First-principles data

| Formula | Case | Theory | Remark | Result |
|---|---|---|---|---|
| a-Si₃N₄ surface bearing 4.3 NH₂ groups and 4.3 NH groups per nm² | reaction N-H* + MoO2Cl2 → N-MoO2Cl* + HCl at a full inhibitor layer of 2,2,6,6-tetramethyl-3,5-heptanedione (enol) (bound by Hthd + NH2* → C11H19O2* + NH3; 1.7 per nm²), less one molecule per cell,, 1.16 nm² cell, gas at 10 Pa | transition-state theory on optB88-vdW//r²SCAN+rVV10 | not checked against measurements; its edge-sharing tetrahedra may be unusually reactive; one patch of a glass that a learned potential made; the reference layer relaxed to a lower form; the slab has a lower form; with estimated vibrations | base-10 logarithm of the per-site net rate in s⁻¹ at 250 °C, assuming no competing reactions 1.5; base-10 logarithm of the per-site net rate in s⁻¹ at 400 °C, assuming no competing reactions 1.1; base-10 logarithm of the per-site net rate in s⁻¹ at 550 °C, assuming no competing reactions 0.9 |
| gaseous CoOF2 | name: difluorooxocobalt | ωB97M-V//ωB97X-D3(BJ) | the doublet is spin-contaminated, so the true gap may differ much | electronic energy difference E(doublet) − E(quartet) 0.45 eV |
| clean Si(111)-2×2 with adatoms | band of the Si-Si stretch of SiH2 bonded to two Si (mixed with the Si-Si stretch of SiH3 bonded to Si; motion of the slab's own bonds; one mode per cell) at the reacting site after the step Si2H6(g) → Si2H5* + H* (at an adatom and the nearest rest atom (bare Si and bare Si)), 1.5 nm² cell | rev-vdW-DF2 | the product may have lower forms | average bond length for the stretching mode 2.357 Å |
| aqueous half-reaction [MnO4]⁻ + H⁺ + e⁻ ⇌ [MnO3(OH)]⁻ | - | ωB97M-V/SMD//B3LYP-D4 with 12 explicit outer waters | the method's mean absolute error on like measurements is 0.19 V; a relaxation didn't converge | standard reduction potential vs. SHE 1.74 V |